- near-interfacial V_O in an amorphous Al₂O₃/In₃GaZn₂O₈ bilayer, both layers amorphous, distance to interface 2 = 4.2 Å, in a-In₃GaZn₂O₈, In coordination number 3: r2SCAN (remark: one site in one model; one charge is only metastable; the glass itself may hold the carrier; the defect moves or rebonds away from this site; not converged with the cell's size; a lower structure may be missing; the same calculation in HSE06 missed its lab check) transition level above valence band of amorphous In3GaZn2O8 (+2/0) 1.88 eV
- N replacing O, plus added H, near the interface of an amorphous HfO₂ layer on amorphous In₃GaZn₂O₈, 6.4 Å from interface 1 on the amorphous In₃GaZn₂O₈ side: TASK (remark: one site in one model; a metastable level in HSE06; the glass itself may hold the carrier; the passivant doesn't stay bonded at the defect; includes a wider rearrangement of the stack; the same calculation in HSE06 missed its lab check) transition level above valence band of amorphous In3GaZn2O8 (+3/+2) 1.26 eV, transition level above valence band of amorphous In3GaZn2O8 (+2/+1) 0.43 eV